Simulation summary

Fe7Ga in I4/mmm | r2SCAN | average volume per atom: 12 Å³/atom
Ta28O33 in Cmmm, #65 | r2SCAN | total magnetic moment per atom: 0.0 Bohr magnetons per atom
Fe16ZrHf3Sc4 (01-12) surface in R3m, #160 | r2SCAN | surface formation energy: 2.4 J m⁻²
BeZnMg2Te4 in I-4, #82 | HSE06 | calculated min. direct gap: 3.10 eV | calculated fundamental gap including spin–orbit effects: 2.80 eV
Sc3W2Si4 in P41212 | r2SCAN | mass density: 6.99 g/cm3 | ΔE vs. competing phases: 16 meV atom⁻¹ | cohesive energy per atom: 5.86 eV atom⁻¹ | density of states at the Fermi level: 0.55 per eV per atom
ZnBe2Ca2SrSi3 in Cmcm, #63 | LDA | incompressibility: 67 GPa
melilite-type MgBa2Ge2O7 | a search for surface states (r2SCAN) (remark: may differ on a face or cut of like energy) | calculated portion of the bandgap spanned by surface states: 0.65 eV | calculated intrusion of filled surface bands into the bulk gap: 0.65 eV | calculated intrusion of empty surface bands into the bulk gap: 0.00 eV
Pd3Te2 (001) surface in P21/m, #11 | r2SCAN | r²SCAN adsorption energy of H: 0.02 eV | CO adsorption energy (r2SCAN): -0.88 eV | ΔE(H*) − ΔE(CO*) computed with r2SCAN: 0.89 eV